Simulation summary

TiNbCaSrO<sub>6</sub> in Pmmm / PBEsol / mean density of states in a window of roughly ±0.4 eV centred on E<sub>F</sub> 0.202 states/eV per atom
Na14Mn2O9 in P-3, As substituting for O (site 3 of 3), 1 in 9 / PBEsol / unit-cell edge length a 6.830 Å / cell length c 9.787 Å / mean dopant-site bond length (CN = 8) 2.762 Å / lattice volume change on a per-atom basis 11.36 %